r2SCAN run on bcc Mo(100) roughened by 0.5 monolayer of its own atoms on random lattice sites and then under a thin melt-quenched MoO3 layer, layer of 43 atoms per nm², mean of 2 samples, 159 Å² surface cell (remark: a learned potential made the layer; the bare face reconstructs in this cell) finished: mean Mo-Mo bond length between added atoms and the substrate = 2.94 Å, mean Mo-O bond length between added atoms and the substrate = 2.11 Å